First-principles data

Formula & Symmetry & System & Method & Remark & Surface energy [J/m2] \\
\hline
(130) V$_3$CP surface & Cmcm, no. 63 & - & DFT-r2SCAN & - & 1.5 \\
Mg$_2$HgSe$_3$ (magnesium mercury selenide) & Cc, no. 9 & (101) facet & r²SCAN+rVV10 & - & 0.5 \\
Tb$_6$HgSe$_4$ (terbium mercury selenide) & C2/m, no. 12 & (10$\bar{1}$) facet & r²SCAN+rVV10 & - & 0.8 \\
Zr$_2$O (zirconium oxide) & P312, no. 149 & (0001) facet & DFT-r2SCAN & - & 1.7 \\
(110) double perovskite Sr$_2$ZnMoO$_6$ surface & I4/m, no. 87 & - & DFT-r2SCAN & - & 1.1 \\
Zr$_3$Ti$_2$Ga$_3$ intermetallic & P6$_3$/mcm, no. 193 & (21$\bar{3}$0) facet & r²SCAN+rVV10 & - & 2.2 \\
(110) Zn$_2$GeSiP$_4$ surface & I$\bar{4}$, no. 82 & - & DFT-r2SCAN & - & 0.9 \\
CuHg2BS4 & I-4 & (100) surface & DFT-r2SCAN & - & 0.3 \\
Gd$_4$Al$_4$O$_{11}$ (gadolinium aluminum oxide) & Pm, no. 6 & (121) facet & DFT-r2SCAN & - & 1.5 \\
TiSb2 & I4/mcm & (211) surface & r²SCAN+rVV10 & - & 1.2 \\
(201) Zr$_3$GeSi surface & Cmmm, no. 65 & - & DFT-r2SCAN & - & 2.0 \\
LaGaTe$_2$ (lanthanum gallium telluride) & R$\bar{3}$m, no. 166 & (0001) facet & DFT-r2SCAN & may be polar & 0.5 \\
Hf2AuAl3 & R-3m & (10-11) surface & DFT-r2SCAN & - & 1.8 \\
Nb$_6$InBi intermetallic & Pm$\bar{3}$, no. 200 & (201) facet & DFT-r2SCAN & - & 1.9 \\
(211) CdZnGe$_2$P$_4$ surface & I$\bar{4}$, no. 82 & - & r²SCAN+rVV10 & - & 1.0 \\
TiFe$_6$Ge$_6$ (titanium iron germanide) & P6/mmm, no. 191 & (10$\bar{1}$0) facet & DFT-r2SCAN & - & 1.5 \\